crystal, space group, system, experiment, method, remark, result
AsBeLi, "P4/nmm, No. 129", "(1 0 0) slab, slab thickness = 5.6 Å", -, PET-MAD-S 1.6+D3(BJ) (machine-learned potential), -, specific surface energy 0.93 J/m^2
Si2CGe, P3m1, -, -, LAK, -, electronic density of states near the Fermi level (within about 0.4 eV) 0.180 states/eV per atom
O4RhRu, "P2_1/c, No. 14", -, -, r²SCAN+rVV10, -, electronic density of states near the Fermi level (within about 0.4 eV) 0.491 states/eV per atom
Zn2PI, R3m, -, -, rev-vdW-DF2, -, conduction-band effective mass 0.15 m_e
GeSi3, "R3m, No. 160", "neutral silicon monovacancy (next to 1 Ge and 3 Si), germanium-rich, 28 atoms/cell", -, SevenNet-0 (machine-learned potential), -, formation enthalpy 2.12 eV
lead iodide, "Cmce, No. 64", -, -, rev-vdW-DF2, doubtful, harmonic mean of the directional hole effective masses 0.809 m_e
IrMoO5, "Amm2, No. 38", "neutral iridium monovacancy, (001) biaxial strain ε = +1.2% (indexed on the ordered crystal's axes), 28 atoms per cell, elemental reference states", -, DFT (PBE), doubtful: it includes the strain energy of another functional's geometry, formation enthalpy 1.65 eV
Hg3SeTe4Zn2, "R3m, No. 160", -, -, DFT (PBEsol), -, lattice parameter along the a axis 4.420 Å; length of lattice vector c 54.38 Å; density 7.157 g/cm3; mean nearest-neighbour (NN) spacing 2.675 Å; closest atom–atom distance 2.617 Å
NbSSe, "R3m, No. 160", "isolated sheet, thickness of 4 layers", -, PBE+D3(BJ), -, cleaving energy 0.62 J/m^2
HZO, "P2_1/m, No. 11", "(0 1 0) slab, slab thickness = 7.1 Å", -, DFT (LDA), -, VBM depth below vacuum 6.28 eV
Pt3S3SeTe2, -, isolated sheet, -, HSE06@PBE, doubtful, electron affinity 3.76 eV
AuI4Li, "P2_1/c, No. 14", "neutral lithium-on-gold antisite, simulation box of 24 atoms", -, HSE06@PBE, -, theoretical widest gap in the density of states around E_F 2.018 eV; theoretical energy gap between occupied and unoccupied states 1.101 eV
indium monotelluride, "R3m, No. 160", "isolated sheet, 1-layer-thick film", -, PBE+D3(BJ), -, VBM depth below vacuum 5.47 eV
C12GePb2Si9, "P3m1, No. 156", -, -, GFN1-xTB (tight binding), -, G_Hill 116.7 GPa; aggregate Young's modulus Y (VRH) 289.5 GPa; frequency of the highest optical mode at Γ in the computed cell 734.4 cm⁻¹; mixing enthalpy with respect to P-43m PbSi3C4 and P-43m GeSi3C4 -7.210 meV per atom; Poisson's ratio from the Hill-averaged bulk and shear moduli 0.240; v_L (polycrystal) 8.219 km s⁻¹
orthorhombic perovskite barium titanate, -, "neutral barium monovacancy, pure-element reservoirs, 30-atom supercell", -, DFT (PBEsol), -, formation enthalpy 9.15 eV
InAlAs2, R3m, "Sn substituting for Al (site 2 of 2), 1 in 8", -, DFT (PBEsol), -, lattice parameter along the a axis 4.198 Å; mean dopant-site bond length (CN = 4) 2.684 Å; relative change in volume per atom 2.115 %
La2LuScO6, Pm, "neutral O vacancy (site 1 of 6), 30-atom cell, from the pure elements", -, MACE-MPA-0 (machine-learned potential), -, formation enthalpy 5.11 eV
GeNiPdSi, "Pmn2_1, No. 31", -, -, PET-OMat-S (machine-learned potential), without LO-TO splitting, top zone-centre optical mode 327 cm⁻¹
Cd8Se7Te, "P1, No. 1", "neutral cadmium monovacancy (site 7 of 8), simulation box of 32 atoms", -, DFT (PBEsol), doubtful, net magnetic moment of the simulation cell (spin only) 0.489 Bohr magnetons; highest spin magnetic moment among all atomic sites 0.099 Bohr magnetons
4H-germanium, -, "(0001) slab, film thickness: 13.3 Å, termination: H", -, PW91, doubtful: it includes the strain energy of another functional's geometry, γ (relative to bulk and molecular H2) 0.239 J/m^2
NaAlGe, P4/nmm, -, -, RPBE, -, electronic density of states near the Fermi level (within about 0.2 eV) 0.142 states/eV per atom
wurtzite ZnO, P63mc, "neutral Zn interstitial, 36-atom cell, Zn-rich", -, DFT (PBE), doubtful: it includes the strain energy of another functional's geometry, formation enthalpy 3.96 eV
Ga2SeTe, "P6_3mc, No. 186", "isolated sheet, 1-layer-thick film", -, r²SCAN+D3(BJ), -, harmonic mean of the directional hole effective masses 0.202 m_e
AsGaInP, "P-4m2, No. 115", "lead-for-gallium substitution, ε_biaxial = +1.5%, strain plane (001) in the ordered-cell basis, doping level 1/8", -, DFT (PBEsol), doubtful, substitutional energy 1.45 eV
palladosilicide (palladium silicide), -, "(10-10) slab, slab thickness = 5.6 Å", -, PET-OMat-S (machine-learned potential), -, specific surface energy 1.39 J/m^2
tin dioxide, "P3_221, No. 154", "neutral oxygen monovacancy, simulation box of 27 atoms", -, DFT (r2SCAN), -, mean outward relaxation of the nearest neighbours around the defect -0.257 Å; maximum host-atom displacement 0.358 Å
MgO6Sn2Zn, "R3, No. 146", "neutral tin-on-magnesium antisite, simulation box of 40 atoms", -, DFT (PBEsol), -, mean outward relaxation of the nearest neighbours around the defect 0.104 Å; maximum host-atom displacement 0.213 Å
galena (lead sulfide), -, "(0 0 1) slab, slab thickness = 14.6 Å", PbS (Fm-3m): electron affinity 4.6 eV (300 K), DFT (PBE), -, electron affinity 3.31 eV
willemite-II silicon nitride, -, -, Si3N4 (phase not stated): density 3.184 g/cm³, DFT (PBEsol), -, density 3.462 g/cm3; mean nearest-neighbour (NN) spacing 1.748 Å; lattice parameter along the a axis 6.457 Å; mean interatomic distance between silicon and its 4 nearest neighbouring atoms 1.748 Å
C49 titanium disilicide, -, -, -, DFT (PBE), -, electronic density of states near the Fermi level (within about 0.2 eV) 0.262 states/eV per atom
MoSi4W, "C2/m, No. 12", "(1 0 0) slab, slab thickness = 11.8 Å", -, DFT (PBEsol), -, work function 4.51 eV
YTh3, Pm-3m, "neutral Th vacancy, 32-atom cell, Th-rich", -, MACE-MPA-0 (machine-learned potential), -, formation enthalpy 1.86 eV